First-principles data

Pt3Ba2 (space group P63/mmc) / r²SCAN+rVV10 / magnetic moment per atom: 0.0 μB/atom
AgNbO3 (space group Pm-3m) / r²SCAN+rVV10 / magnetic moment per atom: 0.0 μB/atom
La2GdN3 (space group P-3m1) / r2SCAN / magnetic moment per atom: 1.2 μB/atom
CuLi2Ge (space group P4/nmm) / r2SCAN / magnetic moment per atom: 0.0 μB/atom
Ag2CdZn (space group Fm-3m) / r2SCAN / magnetic moment per atom: 0.0 μB/atom
In6Co2Mg3Rb (space group P6/mmm) / r2SCAN / magnetic moment per atom: 0.0 μB/atom
ZnGeP2 (space group P-4m2) / r²SCAN+rVV10 / magnetic moment per atom: 0.0 μB/atom
Co4Fe5Ge3O16 (space group Cm) / r²SCAN+U (remark: the magnetic order is undecided) / magnetic moment per atom: 0.9 μB/atom